Ga<sub>4</sub>AgIr<sub>3</sub>La<sub>2</sub> (#115), neutral antisite La on the Ga sublattice (site 2 of 3), relative to the pure elements, supercell of 30 atoms; SOGGA (remark: doubtful: it includes the strain energy of another functional's geometry); energy of formation 0.38 eV
TaZr<sub>5</sub>C<sub>2</sub>N<sub>4</sub> (#187), neutral C vacancy, relative to the pure elements, supercell of 48 atoms; PET-OMAD-S (machine-learned potential); energy of formation 1.25 eV
Pd<sub>8</sub>As<sub>2</sub>P (#2), neutral As vacancy, relative to the pure elements, supercell of 33 atoms; PBEsol; energy of formation 1.93 eV
La3RhPt2Sn3 (P31m), neutral Pt interstitial, 27-atom cell, from the pure elements; r2SCAN+SOC (remark: doubtful: it includes the strain energy of another functional's geometry); energy of formation 1.74 eV
AlScN<sub>2</sub> (#10), neutral H at an interstitial site, relative to the pure elements, supercell of 24 atoms; LDA (remark: doubtful: it includes the strain energy of another functional's geometry); energy of formation 1.46 eV
Sr2Pd6BSi (C2/m), neutral H interstitial, 30-atom cell, from the pure elements; MACE-MPA-0 (machine-learned potential); energy of formation 0.02 eV
PdHfSi (#157), neutral antisite Pd on the Si sublattice (next to 3 Hf and 6 Pd), relative to the pure elements, supercell of 27 atoms; BEEF-vdW (remark: doubtful: it includes the strain energy of another functional's geometry); energy of formation 1.07 eV
AgI (#186), neutral I vacancy (site 2 of 2), supercell of 32 atoms, under iodine-rich conditions; LDA (remark: doubtful: it includes the strain energy of another functional's geometry); energy of formation 3.41 eV
W<sub>2</sub>Se<sub>3</sub>Te (#156), neutral W vacancy (site 3 of 4), relative to the pure elements, supercell of 36 atoms; LDA (remark: doubtful: it includes the strain energy of another functional's geometry); energy of formation 3.31 eV
Zn<sub>6</sub>CdTe<sub>7</sub> (#160), neutral Te vacancy (site 3 of 7), relative to the pure elements, supercell of 42 atoms; PBEsol; energy of formation 3.28 eV
Pt<sub>3</sub>MnLa<sub>2</sub>As<sub>4</sub> (#115), neutral As vacancy (site 2 of 3), relative to the pure elements, supercell of 30 atoms; HSE06 (remark: not the ground state; doubtful: it includes the strain energy of another functional's geometry); energy of formation 0.35 eV
Zn<sub>5</sub>MgO<sub>6</sub> (#3), neutral Zn vacancy (site 2 of 3), relative to the pure elements, supercell of 24 atoms; PBEsol+D3(BJ) (remark: doubtful: it includes the strain energy of another functional's geometry); energy of formation 6.21 eV
PdPt<sub>4</sub>MgSb (#123), neutral antisite Sb on the Pd sublattice, relative to the pure elements, supercell of 28 atoms; PBEsol (remark: doubtful); energy of formation 0.36 eV
AlMg<sub>7</sub> (#139), neutral Mg self-interstitial, supercell of 40 atoms, under aluminum-rich conditions; TPSS (remark: doubtful: it includes the strain energy of another functional's geometry); energy of formation 1.80 eV
Sn<sub>2</sub>Ga<sub>3</sub>Co<sub>5</sub> (#11), neutral Sn self-interstitial, relative to the pure elements, supercell of 40 atoms; r2SCAN (remark: doubtful: two programs disagree under PBEsol); energy of formation 1.70 eV